Ti6Cd2LiC3 (space group Cm) by PET-OMat-S (machine-learned potential) → B0 97 GPa
In2AuCu5 (space group I4/mmm) by PBEsol → B0 135 GPa
InHg2AgTe4 (space group I-42m) by LDA → B0 48 GPa
La2NiAg (space group R3m) by PET-OMat-S (machine-learned potential) → B0 44 GPa